Computed values

Formula; System; Functional; Remark; Result
an O vacancy holding one H in amorphous InGaZnO4 (cooled at 270 K/ps); mean over sites; HSE06; "a learned potential made the glass; not checked against measurements; in r2SCAN it would probably ionise first at some sites"; "minimum one-step migration barrier of H from a metal cation to a lattice oxygen, giving OH, in the +1 charge state 1.35 eV; lowest barrier for a single H hop between metal atoms, charge state +1 1.47 eV"
H2 molecule at an interstitial site in amorphous InGaZnO with an In:Ga:Zn ratio of 3:1:1; mean over sites next to voids; HSE06 (relaxed in HSE06); "a learned potential made the glass; not checked against measurements"; "barrier height of the easiest single hop taking H2 to one H on metal and an OH group, charge state 0 0.56 eV; minimum activation energy for a single H2 diffusion jump in the 0 charge state 1.08 eV"
V_O defect in amorphous In-Ga-Zn oxide, In/Ga/Zn = 1/3/6; averaged over sites; DD-PBE0; "a learned potential made the glass; not checked against measurements; in r2SCAN it would probably ionise first at most sites; a larger cell would probably lower r2SCAN's barrier at most sites"; E_m,min for one vacancy hop, q = 0 1.75 eV
an O vacancy holding one H in amorphous In-Ga-Zn oxide (In:Ga:Zn = 1:4:1); mean over sites; DD-PBE0; "a learned potential made the glass; not checked against measurements"; "minimum one-step migration barrier of H from a metal cation to a lattice oxygen, giving OH, in the +1 charge state 1.38 eV; lowest barrier for a single H hop between metal atoms, charge state +1 2.02 eV"
H interstitial in amorphous In-Zn-O (In:Zn = 1:1); site-averaged (3 sites), 1 In around each site; HSE06; "a learned potential made the glass; not checked against measurements; in r2SCAN it would probably ionise first at some sites; a larger cell would probably lower r2SCAN's barrier at some sites"; lowest barrier for a single H hop between metal atoms, charge state -1 0.88 eV
an O vacancy holding two H in amorphous In-Zn oxide (In:Zn = 1:3); mean over sites; HISS; "a learned potential made the glass; not checked against measurements; in r2SCAN it would probably ionise first at some sites; a larger cell would probably lower r2SCAN's barrier at some sites"; lowest single-step barrier from two metal-bound H atoms to one metal-bound H and a hydroxyl in charge state 0 1.52 eV
an O vacancy holding two H in amorphous In-Ga-Zn oxide (In:Ga:Zn = 5:1:6); mean over sites; HSE06 (relaxed in HSE06); "a learned potential made the glass; not checked against measurements; a larger cell would probably lower r2SCAN's barrier at some sites"; "lowest single-step barrier from two metal-bound H atoms to one metal-bound H and a hydroxyl in charge state 0 1.31 eV; minimum single-hop activation energy for 2 M–H → H2 (q = 0) 1.48 eV"
interstitial H in amorphous In-Ga-Zn-O with an In:Ga:Zn atomic ratio of 10:1:1; site-averaged (12 sites), 2 In around each site; HSE06; "a learned potential made the glass; not checked against measurements; in r2SCAN it would probably ionise first at some sites"; lowest barrier for a single H hop between metal atoms, charge state -1 0.89 eV
O vacancy holding one H in amorphous Ga-Zn oxide (Ga:Zn = 1:5); site-averaged (4 sites), 4 Zn around each site; HSE06; "a learned potential made the glass; not checked against measurements"; lowest barrier for a single H hop between metal atoms, charge state +1 1.43 eV
V_O+2H complex in a-InZnO (In:Zn = 1:5); averaged over sites; HSE06 (relaxed in HSE06); "a learned potential made the glass; not checked against measurements; in r2SCAN it would probably ionise first at some sites"; lowest barrier for a single H hop between metal atoms, charge state 0 0.92 eV
interstitial H in amorphous In-Ga-Zn oxide (In:Ga:Zn = 2:1:2); mean over sites; HSE06 (relaxed in HSE06); "a learned potential made the glass; not checked against measurements; only 4 of 28 sites gave a value; in r2SCAN it would probably ionise first at some sites; a larger cell would probably lower r2SCAN's barrier at most sites"; minimum one-step migration barrier of H from a metal cation to a lattice oxygen, giving OH, in the -1 charge state 1.59 eV
interstitial H in amorphous In-Ga oxide (In:Ga = 1:5); mean over 9 sites with 1 In + 1 Ga around the hydroxyl's O; HSE06; "a learned potential made the glass; not checked against measurements"; lowest single-step proton hopping barrier between O atoms, charge state +1 0.84 eV
an O vacancy holding two H in amorphous Ga-Zn oxide (Ga:Zn = 5:1); mean over sites; HISS; "a learned potential made the glass; not checked against measurements"; "lowest barrier for a single H hop between metal atoms, charge state 0 0.94 eV; lowest single-step barrier from two metal-bound H atoms to one metal-bound H and a hydroxyl in charge state 0 1.65 eV; minimum single-hop activation energy for 2 M–H → H2 (q = 0) 1.67 eV"
interstitial H in amorphous Ga-Zn oxide (Ga:Zn = 1:1); mean over 5 sites with 1 Ga + 1 Zn around the site; HSE06; "a learned potential made the glass; not checked against measurements; in r2SCAN it would probably ionise first at some sites; a larger cell would probably lower r2SCAN's barrier at some sites"; minimum one-step migration barrier of H from a metal cation to a lattice oxygen, giving OH, in the -1 charge state 1.53 eV
H_i in amorphous Ga2O3; site-averaged (9 sites), 1 Ga around each site; HSE06; "a learned potential made the glass; not checked against measurements"; minimum one-step migration barrier of H from a metal cation to a lattice oxygen, giving OH, in the -1 charge state 1.24 eV
V_O+2H complex in a-InGaO (In:Ga = 3:1); averaged over sites; DD-PBE0; "a learned potential made the glass; not checked against measurements; in r2SCAN it would probably ionise first at some sites"; lowest barrier for a single H hop between metal atoms, charge state 0 0.80 eV
H2 molecule at an interstitial site in amorphous InGaZnO with an In:Ga:Zn ratio of 4:1:1; mean over sites next to voids; DD-PBE0; "a learned potential made the glass; not checked against measurements"; "barrier height of the easiest single hop taking H2 to one H on metal and an OH group, charge state 0 0.53 eV; minimum activation energy for a single H2 diffusion jump in the 0 charge state 0.95 eV"
V_O+2H complex in a-InZnO (In:Zn = 5:1); averaged over sites; DD-PBE0; "a learned potential made the glass; not checked against measurements; a larger cell would probably lower r2SCAN's barrier at some sites"; lowest single-step barrier from two metal-bound H atoms to one metal-bound H and a hydroxyl in charge state 0 1.09 eV
O vacancy filled by one H in amorphous In-Ga-Zn oxide, In:Ga:Zn atomic ratio 1:2:1; averaged over sites; DD-PBE0; "a learned potential made the glass; not checked against measurements; in r2SCAN it would probably ionise first at some sites"; "minimum one-step migration barrier of H from a metal cation to a lattice oxygen, giving OH, in the +1 charge state 1.36 eV; lowest barrier for a single H hop between metal atoms, charge state +1 1.66 eV"
two H sitting in one O vacancy of amorphous In-Ga-Zn oxide having In:Ga:Zn = 2:1:1; averaged over sites; HISS; "a learned potential made the glass; not checked against measurements; a larger cell would probably lower r2SCAN's barrier at some sites"; minimum single-hop activation energy for 2 M–H → H2 (q = 0) 1.67 eV
H_i in amorphous In2O3; mean over 18 sites with 3 In around the hydroxyl's O; HSE06; "a learned potential made the glass; not checked against measurements"; lowest single-step proton hopping barrier between O atoms, charge state +1 0.60 eV
V_O defect in amorphous In-Ga-Zn oxide, In/Ga/Zn = 3/2/1; averaged over sites; HISS; "a learned potential made the glass; not checked against measurements"; E_m,min for one vacancy hop, q = +2 0.66 eV
H interstitial in amorphous In-Ga-O (In:Ga = 1:1); averaged over sites; HISS; "a learned potential made the glass; not checked against measurements"; lowest single-step proton hopping barrier between O atoms, charge state +1 0.81 eV
interstitial H in amorphous In-Ga-Zn-O with an In:Ga:Zn atomic ratio of 2:2:1; averaged over sites; HISS; "a learned potential made the glass; not checked against measurements; in r2SCAN it would probably ionise first at some sites"; lowest barrier for a single H hop between metal atoms, charge state -1 0.73 eV